DFT results

Calculations on MgCd2PbSSe3 [Pm] (on the lattice of MgCd2HgSSe3) with HSE06 yield a calculated E_gap of 1.08 eV.
Calculations on Zn₂GeSiSb₃P [P1] with PBEsol yield a calculated E_gap of 0.18 eV.
Calculations on ScGe [Cmcm] (under +3% shear between [001] and [100]) with HISS yield a calculated E_gap of 0.00 eV.
With HSE12, we obtain for Mn₂FeSi₃ [Cmmm] a calculated E_gap of 0.00 eV.
Calculations on SbB₃As₄ [P4̄m2] with PBEsol yield a calculated E_gap of 0.00 eV.
With optB88-vdW, we obtain for Ta₂HfW₃ [Cmmm] (at the lattice parameters of Ta₂NbW₃) a calculated E_gap of 0.00 eV.
With HSE06, we obtain for Ag₂LiSbTe₄ [I4̄2m] a calculated E_gap of 0.80 eV.
Calculations on WReSSe₃ [Pmn2₁] with TASK yield a calculated E_gap of 0.00 eV.
With r2SCAN, we obtain for Ti₂PdRhZn₂In₂ [P4̄m2] a calculated E_gap of 0.00 eV.
Calculations on MnRhPtGa [F4̄3m] with HSE06 yield a calculated E_gap of 0.00 eV.
Measurements on MgSe (zincblende, F-43m) find a band gap of 4.0 eV. With PBEsol+D3(BJ), we obtain for MgSe [P4₂/mnm] a calculated E_gap of 2.39 eV.
Calculations on Cu₂Ga₂Se₃Te [C2] (under +2.4% shear between [100] and [010]) with DD-r2SCANH+SOC yield a calculated E_gap of 1.12 eV.